Within DFT-HSE06, a Si atom (bonded to 3 O at 1.62 to 1.65 Å and 1 Si at 2.58 Å; 1.3 Å from the defect's centre; 1.2 Å into the amorphous SiO2 from the interface) at an O vacancy (charge 0; 0.7 Å into the amorphous SiO2 from the interface) in a stack of SiO2 on Si0.5Ge0.5(001) strained to Si (remark: one small model of the interface; the alloy is an ordered stand-in) is found to have a q_Si (IAO, ground state) of 1.40 e. A Si atom (bonded to 4 Si at 2.35 Å; 2.7 Å from the defect's centre; 7.1 Å into the Si from the Si/SiO2 interface at the channel's lower face) at interstitial H (charge -1; 7.4 Å into the Si from the Si/SiO2 interface at the channel's lower face) in a stack of ZrO2/SiO2 on Si(001) was studied in DFT-HSE06 (remark: one small model of the interface), where its q_Si (IAO, ground state) equals 0.00 e. A Si atom (bonded to 2 O at 1.65 to 1.68 Å, 1 C at 1.88 Å and 1 Si at 2.37 Å; 1.5 Å from the defect's centre; 0.7 Å into the amorphous SiO2 from the interface) at an O vacancy (charge -2; 2.0 Å into the amorphous SiO2 from the interface) in a stack of SiO2 on (11-20) 4H-SiC was studied in DFT-HSE06 (remark: one small model of the interface; its carriers may lie in a trap of the stack's own; the defect has rebonded away from its first site), where its q_Si (IAO, ground state) equals 1.12 e. Within DFT-HSE06, a Si atom (bonded to 3 O at 1.61 to 1.66 Å and 1 Si at 2.27 Å; 2.6 Å from the defect's centre; 1.6 Å into the amorphous SiO2 from the interface) at an O vacancy (charge 0; 0.6 Å into the amorphous SiO2 from the interface) in a stack of (100)-oriented orthorhombic Hf0.5Zr0.5O2 on amorphous SiO2 (remark: one small model of the interface; the alloy is an ordered stand-in; includes a wider rearrangement of the stack) is found to have a q_Si (IAO, ground state) of 1.37 e.